According to rev-vdW-DF2, atomic H adsorbed on Al-terminated θ-CuAl2(001) precovered with 2.2 Me-amd per nm² (1.83 nm² cell, Me-amd: N,N'-dimethylacetamidinate) (remark: the layer has a lower arrangement that the search missed) has a shortest adsorbate-to-substrate H–Al bond distance of 1.64 Å.